Computed values

Within MACE-MPA-0 (machine-learned potential), MgHgSeTe in R3m (-4.5% uniaxial strain along [1-100]) is found to have a volume per atom of 32 A^3/atom.
AlGa₃P₄ in P3m1 was studied in PBEsol+D3, where its electron effective mass equals 0.29 m₀.